{"compound": "Fe interstitial inside the layer of free-standing monolayer 2H-MoS2", "method": "rev-vdW-DF2", "remark": "the same atoms are lower as another defect; its spin or shape changed in this method; not checked against measurements", "neutral-state formation energy with body-centred cubic iron as the reference phase [eV]": 4.56}
{"compound": "Sn_W in free-standing monolayer 2H-WSe2", "method": "rev-vdW-DF2", "remark": "not checked against measurements", "formation energy when neutral (from α-Sn and bcc W) [eV]": 4.19}